Calculated properties

Calculations on an AB-type thermal ALD process for Rh on Rh(111) (A = Rh(cod)Cp, B = CH₃OH) (doses: 10 Pa for 2 s then 100 Pa for 10 s, with 5 s purges, cod: 1,5-cyclooctadiene) with a mean-field microkinetic model on RPBE//rev-vdW-DF2 (worse than guessing on published processes) (remark: this model missed its lab check; the model has no sink for the precursor's carbon, so any that stays limits growth; no growth of Rh; that may be false, as this functional puts deposition too far uphill) yield a net Rh growth per cycle (100 °C) of 0.00 atoms/nm², a net Rh growth per cycle (200 °C) of 0.00 atoms/nm², a net Rh growth per cycle (300 °C) of 0.00 atoms/nm² and a net Rh growth per cycle (400 °C) of 0.00 atoms/nm².
Calculations on thermal ALD of RhSi on Si-terminated MnP-type RhSi(011) (axes b < a < c) from Rh(CH2CHCH2)3, then SiH3Cl (doses: 10 Pa for 2 s then 100 Pa for 10 s, with 5 s purges) with a mean-field microkinetic model on rev-vdW-DF2 (worse than guessing on published processes) (remark: this model missed its lab check; growth from the precursor alone may be false; the precursor already loosens a ligand as it lands; the model has no sink for the precursor's carbon, so any that stays limits growth; some by-products' volatility is assumed; unlimited, CVD-like growth from an endless supply of gas, with solid C favoured) yield a net Rh growth per cycle (400 °C) of 24 atoms/nm² and a net Si growth per cycle (400 °C) of 33 atoms/nm².